r2SCAN+rVV10 predicts that a free-standing (101) film of 3 cation layers cut from tetragonal (P42/nmc) ZrO2 (indexed on a 3.6 × 3.6 × 5.2 Å cell, with 4 H2O taken up on each face per 45 Å² cell) (remark: not checked against measurements; sensitive to the arrangement of H; the k-mesh can miss a band edge) has a depth of the bulk conduction band minimum below the mean vacuum level of the two faces of 1.33 eV.
r2SCAN+rVV10 predicts that a free-standing (-111) film of 5 cation layers cut from monoclinic (P21/c) HfO2 (with 1 NH3 taken up on each face per 44 Å² cell) (remark: not checked against measurements; sensitive to the arrangement of H; the k-mesh can miss a band edge) has a depth of the bulk conduction band minimum below the mean vacuum level of the two faces of 1.13 eV.
r2SCAN+rVV10 predicts that a substrate-free Hf0.5Zr0.5O2 film with a thickness of 8 cation layers, cut parallel to the (110) plane of the polar Pca21 crystal (bare slab in a 1×2 supercell, with c as the polar axis and Hf planes alternating with Zr planes) (remark: not checked against measurements; the k-mesh can miss a band edge) has a depth of the bulk conduction band minimum below the mean vacuum level of the two faces of 1.57 eV.